{"formula": "TiN(001)/m-HfO2(010)/TiN(001) stack", "case": "interstitial C (2.1 Å into the monoclinic HfO2(010) from the electrode's outer plane; nearest its centre are C at 0.0 Å, Ti at 1.9 Å and Hf at 2.1 Å) in a stack", "xc": "PBEsol on r2SCAN geometries", "remark": "atoms' shifts narrowly missed their lab check; one small model of the interface; the stack has a lower, rebuilt form; includes a wider rearrangement of the stack; atoms move off their sites", "defect-induced initial-state ΔEB(Ti 2p) for one atom at a distance of 1.9 Å from the defect center [eV]": -0.10, "initial-state contribution to the defect-induced Hf 4f binding-energy shift ΔEB of an individual atom 2.1 Å from the defect center (algebraically lower of 2 distinct shifts at that distance) [eV]": -0.65, "initial-state ΔBE(Hf 4f) due to the defect (single atom, higher ΔBE of 2 site types 2.1 Å from defect center) [eV]": -0.08, "defect-induced initial-state ΔEB(Hf 4f) for one atom at a distance of 2.2 Å from the defect center [eV]": -0.48, "defect-induced initial-state ΔEB(O 1s) for one atom at a distance of 2.6 Å from the defect center [eV]": -1.39, "initial-state contribution to the defect-induced O 1s binding-energy shift ΔEB of an individual atom 2.8 Å from the defect center (algebraically lower of 2 distinct shifts at that distance) [eV]": -0.33}